Simulation summary

interstitial H near the Ge(001)/GeO2 interface, 0.3 Å into the amorphous GeO2 from interface 2, bonded to 1 O at charge +1, bonded to 1 O at charge -1, Fermi level at the VBM of Ge, against H2 molecules by r2SCAN meta-GGA (remark: one site in one model; the H stays a proton, with its electrons on the stack's own atoms; not checked against measurements) -> formation energy (charge 0) 0.80 eV
pristine RuAl(110), ordered monolayer of the phosphonic acid C12H11O3P (R-PO(OH)2 → RPO3H* + ½ H2, R = biphenyl-4-yl), Γ = 3.99 molecules nm⁻², 2/cell by BEEF-vdW on rev-vdW-DF2 geometries (remark: not checked against measurements; r2SCAN+rVV10's magnetism here may be an artefact) -> reaction energy per molecule (from the uncoated surface and the gas, negative if favourable) -2.00 eV, work function of the uncoated surface 4.91 eV
adsorbed CH3CH2OH on Mo(110) (cyclopentadienyl precoverage 2.3 nm⁻²), supercell area of 1.75 nm² by RPBE//rev-vdW-DF2 (remark: the same calculation in rev-vdW-DF2 missed its lab check on clean surfaces) -> adsorption energy (negative if bound) 0.36 eV
oxygen vacancy with incorporated nitrogen near the interface between amorphous La2O3 and the amorphous SiO2 beneath it, at a depth of 0.5 Å in amorphous La2O3 from interface 1 by HISS (remark: one site in one model; not checked against measurements) -> passivation reaction energy (negative if exothermic) exchanging atoms with N2 molecules (Fermi level at mid-gap of amorphous La2O3) -0.69 eV, passivation reaction energy (negative if exothermic) from NH3, releasing 3/2 H2 (Fermi level at mid-gap of amorphous La2O3) 0.53 eV